Calculated properties

Task: estimate the r2SCAN+rVV10 result for GaBaF5 [P2_12_12_1, orthorhombic].
Answer: density 5.29 g/cm³, decomposition energy ΔE_d (compound minus competing phases) -86 meV atom⁻¹ and cohesive energy E_c 4.96 eV per atom

Task: estimate the r2SCAN+rVV10 result for ZrAsSe [P4/nmm, tetragonal].
Answer: density 6.90 g/cm³, decomposition energy ΔE_d (compound minus competing phases) 82 meV atom⁻¹, cohesive energy E_c 5.14 eV per atom and density of states at the Fermi level 0.35 per eV per atom

Q: What does r2SCAN+rVV10 give for Al(SO4)F [P-1]?
A: The density is 3.17 g/cm³, the decomposition energy ΔE_d (compound minus competing phases) is -10 meV atom⁻¹ and the cohesive energy E_c is 5.13 eV per atom.

Task: estimate the DFT (r2SCAN) result for W15HfC16 [Fmm2, orthorhombic].
Answer: density 15.39 g/cm³, decomposition energy ΔE_d (compound minus competing phases) 80 meV atom⁻¹, cohesive energy E_c 7.89 eV per atom and density of states at the Fermi level 0.25 per eV per atom

Q: What does DFT (r2SCAN) give for Ga3Co4Zr [R-3m, rhombohedral]?
A: The density is 8.67 g/cm³, the decomposition energy ΔE_d (compound minus competing phases) is 48 meV atom⁻¹, the cohesive energy E_c is 4.41 eV per atom and the density of states at the Fermi level is 0.27 per eV per atom.

Q: What does r2SCAN+rVV10 give for Ag2HgSiS4 [Pmn21]?
A: The density is 5.40 g/cm³, the decomposition energy ΔE_d (compound minus competing phases) is -6 meV atom⁻¹ and the cohesive energy E_c is 3.44 eV per atom.

Task: estimate the DFT (r2SCAN) result for InLaS3 [Pnma, orthorhombic].
Answer: density 5.23 g/cm³, decomposition energy ΔE_d (compound minus competing phases) 20 meV atom⁻¹ and cohesive energy E_c 4.67 eV per atom
In experiments on InLaS3 (orthorhombic, Pbam), the density is 4.73 g/cm³ (directly measured density).

Q: What does DFT (r2SCAN) give for Li2HfN2 [P-3m1]?
A: The density is 7.40 g/cm³, the decomposition energy ΔE_d (compound minus competing phases) is -111 meV atom⁻¹ and the cohesive energy E_c is 5.20 eV per atom.

Task: estimate the DFT (r2SCAN) result for Hf4ZrN5 [R-3m].
Answer: density 12.25 g/cm³, decomposition energy ΔE_d (compound minus competing phases) 150 meV atom⁻¹, cohesive energy E_c 7.30 eV per atom and density of states at the Fermi level 0.32 per eV per atom

Q: What does r2SCAN+rVV10 give for TlCuSe2 [I-42d]?
A: The density is 7.00 g/cm³, the decomposition energy ΔE_d (compound minus competing phases) is 10 meV atom⁻¹, the cohesive energy E_c is 3.25 eV per atom and the density of states at the Fermi level is 0.02 per eV per atom.
When it is measured, the density is 7.11 g/cm³ (chalcopyrite, low-temperature form).

Task: estimate the r2SCAN+U+rVV10 result for Sc2CaO4 [Fd-3m, cubic] (NM calculation).
Answer: density 3.48 g/cm³
Measurements on Sc2CaO4 (Pnma) find a density of 3.89 g/cm³.

Task: estimate the r2SCAN+rVV10 result for CdC6O4N10H8 [C2/c, monoclinic].
Answer: density 2.23 g/cm³, decomposition energy ΔE_d (compound minus competing phases) 219 meV atom⁻¹ and cohesive energy E_c 4.62 eV per atom